{"compound": "IrCoBi2Se2", "space_group": "P21", "method": "r²SCAN+rVV10", "formation energy from the elements [eV/atom]": -0.24}
{"compound": "CoBiAsO6", "space_group": "P1", "method": "r²SCAN+U", "calculated density [g/cc]": 6.58, "decomposition energy ΔEd (compound minus competing phases) [meV/atom]": 128}